DFT results

Calculations on TiPdSi (F-43m) with PBEsol yield an atomic volume of 16.3 Å^3/atom.